Q: What does PET-OMAD-S (machine-learned potential) give for Cu<sub>2</sub>Ta<sub>3</sub>TiV<sub>6</sub> (space group R3m)?
A: The transverse sound velocity v<sub>t</sub> of the polycrystalline aggregate is 2.538 km s⁻¹ and the θ<sub>D</sub> from elastic constants is 350.7 K.

Task: estimate the EAM (force field) result for μ-phase Ni<sub>7</sub>Ta<sub>6</sub>.
Answer: c<sub>44</sub> 34.93 GPa, Voigt-Reuss-Hill Poisson ratio ν<sub>VRH</sub> 0.356, aggregate compressional wave velocity V<sub>P</sub> 4.070 km s⁻¹, transverse sound velocity v<sub>t</sub> of the polycrystalline aggregate 1.926 km s⁻¹ and θ<sub>D</sub> from elastic constants 270.0 K

Q: What does HSE give for the (010) surface of MgCdTe2 (space group Cm) (9.2 Å film)?
A: The IP is 6.11 eV.

Q: What does HSE give for Ag<sub>2</sub>Mg<sub>6</sub>Rh(0001) (space group P-3m1) (8.7-Å-thick slab) (remark: doubtful)?
A: The density of states within about 0.2 eV of the Fermi energy is 0.424 states/eV per atom.

Task: estimate the GGA-PBEsol result for copper-site cadmium in As<sub>4</sub>Ca<sub>3</sub>Cu<sub>2</sub>Mg<sub>2</sub> (space group P-3m1) (1 out of 6).
Answer: theoretical largest E<sub>g</sub> near the Fermi energy 0.273 eV and theoretical HOMO-LUMO gap 0.000 eV

Q: What does r²SCAN give for CN<sub>4</sub>NbTi<sub>4</sub> (space group I4/mmm)?
A: The cell length a is 3.040 Å, the c-axis lattice parameter is 21.41 Å, the mass per unit volume is 5.917 g/cm3, the ⟨d<sub>NN</sub>⟩ is 2.114 Å and the shortest interatomic distance is 2.100 Å.

Q: What does GGA-PBEsol give for Sb<sub>2</sub>Sr<sub>2</sub>Zn (space group Cmc2<sub>1</sub>)?
A: The V/N is 31.1 Å³ per atom.

Q: What does r²SCAN give for a neutral copper vacancy defect in BaCu<sub>2</sub>Sb<sub>2</sub>Se<sub>6</sub> (space group P-1) (33-atom supercell, referenced to the pure elements)?
A: The E<sub>form</sub> is 0.37 eV.

Task: estimate the GGA-PBEsol result for O substituting for N (next to 6 Ti) in VTiCN (space group R3m) (1 in 8).
Answer: substitution energy -1.61 eV

Task: estimate the GGA-PBEsol result for Ga<sub>5</sub>Ge<sub>6</sub>O<sub>30</sub>Sc<sub>7</sub> (space group P1).
Answer: Voigt–Reuss–Hill shear modulus 60.33 GPa, VRH Young's modulus 160.0 GPa, ω<sub>max</sub>(Γ) of the simulation cell 842.3 cm-1, mixing enthalpy with respect to C2/c Sc<sub>2</sub>GeO<sub>5</sub> and C2/c Ga<sub>2</sub>GeO<sub>5</sub> 23.27 meV atom⁻¹, Voigt-Reuss-Hill Poisson ratio ν<sub>VRH</sub> 0.326 and aggregate compressional wave velocity V<sub>P</sub> 7.159 km s⁻¹

Q: What does mTASK give for the (110) surface of Fe2CoPt2Ni (space group P4mm) (5.6 Å film)?
A: The magnetic moment is 1.71 μB/atom.

Task: estimate the HISS result for AuIn<sub>2</sub>NiPd(11-20) (space group P3m1) (8.8-Å-thick slab).
Answer: theoretical band gap E<sub>g</sub> 0.00 eV

Q: What does GGA-PBEsol give for Si substituting for C in KAgCO3 (space group Ibca) (1 in 4)?
A: The substitution energy is -1.78 eV.

Q: What does r²SCAN give for the (100) surface of Rh4Zn3Sb (space group I4/mmm) (4.3 Å film)?
A: The density of states within about 0.2 eV of the Fermi energy is 0.731 states/eV per atom.

Q: What does r²SCAN give for the (100) surface of TiRh2Sn (space group I4/mmm) (8.2 Å film)?
A: The surface energy per unit area is 1.98 J/m^2.

Task: estimate the RS-DDH result for a neutral zinc vacancy defect in MgS<sub>2</sub>Zn (space group P-4m2) (32-atom supercell at +1.5% (001) epitaxial strain).
Answer: theoretical HOMO-LUMO gap 0.000 eV, total spin moment m<sub>s</sub> of the cell 1.999 Bohr magnetons and largest atomic spin magnetic moment 0.254 Bohr magnetons